According to hybrid DFT (HSE06), ScGaAlN3 (Imm2, #44) has a calculated minimum direct band gap of 3.310 eV. At the DFT-LDA level, NbPtGa (F-43m, #216) shows a calculated minimum direct band gap of 0.435 eV. According to hybrid DFT (HSE06), RbBr2 (C2/m, #12) has a calculated minimum direct band gap of 3.338 eV. According to DFT (r2SCAN), KCu3SSe (P3m1) has a calculated minimum direct band gap of 1.585 eV.